{"formula": "PtGe2", "sg": "Cmce", "xc": "LDA", "DOS within ~0.4 eV of EF [states/eV per atom]": 0.320}